Calculated properties

Task: estimate the DFT-HSE06 result for dimanganese trisulfide [R-3c, #167] (at 4.5 GPa).
Answer: calculated band gap 0.00 eV

Task: estimate the r²SCAN+rVV10 result for SnPb7Se4Te4 [Pm] (-0.8% biaxial strain in the (010) plane).
Answer: calculated band gap 0.48 eV

Task: estimate the HSE06+D3(BJ) result for KAs4N3O6 [P6/mmm, #191].
Answer: calculated band gap 4.19 eV

Q: What does DFT-PBEsol give for Pt3In [I4/mmm] (+1.6% uniaxial strain along [110])?
A: The calculated band gap is 0.00 eV.
As measured, unstrained Pt3In (Cu3Au type, Pm-3m) has a band gap of 0 eV (a metal, no gap).

Q: What does DFT (LDA) give for BaSrSeTe [R3m]?
A: The calculated band gap is 1.96 eV.

Q: What does DFT-HSE06 give for the Ir-Ga-Al compound IrGa4Al [I4/mcm, #140] ((001) in-plane biaxial strain of -3.6%)?
A: The calculated band gap is 0.00 eV.

Task: estimate the DFT-HSE06 result for Zr2Ni3 [Cmce].
Answer: calculated band gap 0.00 eV

Q: What does r²SCAN0 give for CH3Cl [Cmc21] (at 3 GPa)?
A: The calculated band gap is 8.38 eV.

Q: What does DFT (LDA) give for HfCu4Zn [F-43m] (-1.5% uniaxial strain along [110], other dimensions held)?
A: The calculated band gap is 0.00 eV.

Task: estimate the SCAN0 result for SiC [P3m1] (+2.25% shear strain between [11-20] and [0001]).
Answer: calculated band gap 3.47 eV
When unstrained SiC (4H, P63mc) is measured, the band gap is 3.1 eV (298 K).

Task: estimate the optB88-vdW result for Ti2Pd3NiGe3 (titanium palladium nickel germanide) [Amm2, #38] ((001) in-plane biaxial strain of -0.75%).
Answer: calculated band gap 0.00 eV

Task: estimate the BEEF-vdW result for CB4Cl6O [R3m, #160].
Answer: calculated band gap 4.19 eV

Q: What does TPSSh give for Sb4TeSe3I4 [P3m1, #156]?
A: The calculated band gap is 1.61 eV.

Task: estimate the WC result for the Hf-V-Fe compound Hf2V3Fe [R-3m, #166].
Answer: calculated band gap 0.00 eV

Task: estimate the HSE06+D3(BJ) result for HfZrTaS6 (hafnium zirconium tantalum sulfide) [P3m1, #156] (at 0.5 GPa).
Answer: calculated band gap 0.00 eV

Task: estimate the HSE06+D3(BJ) result for Ga7AlTe3Se5 [P3m1, #156] ((0001) in-plane biaxial strain of -0.75%).
Answer: calculated band gap 1.40 eV